NaGa₂F₇ in I4/mmm
functional: r2SCAN
cell volume per atom: 10.7 Å^3/atom

Li₂PrMg₃Bi₄ in P-3m1
functional: r2SCAN
cell volume per atom: 28.2 Å^3/atom

LuMgPtTl in F-43m
functional: r2SCAN+rVV10
ρ_calc: 12.84 g/cc
cohesive energy per atom: 4.23 eV per atom
DOS at the Fermi level: 0.209 per eV per atom

BaHAt in Pnma
functional: r2SCAN+rVV10
cell volume per atom: 32.0 Å^3/atom

NbCl₅ in P-1
functional: r2SCAN+rVV10, harmonic
softest optical mode frequency at the Γ point (r2SCAN, negative for an unstable mode): 44 cm⁻¹
largest vibrational wavenumber at the Brillouin-zone centre (r2SCAN, LO shift omitted): 416 cm⁻¹
lowest r2SCAN vibrational frequency among modes that double the unit cell (negative for an imaginary mode): 26 cm⁻¹
phonon ω_min (r2SCAN, negative if imaginary, else 0): 0 cm⁻¹
maximum phonon energy ħω_max (r²SCAN): 440 cm⁻¹
r²SCAN mean phonon frequency: 187 cm⁻¹

Na₇Fe₆O₁₃ in R-3
functional: r2SCAN+U
ρ_calc: 4.12 g/cc
energy above the convex hull of competing phases: 106 meV/atom

Fe₈Rh₃Al in Pmmm
functional: r2SCAN
E_form: -0.29 eV per atom

delafossite YCuO₂ in R-3m
functional: r2SCAN
E_form: -2.59 eV per atom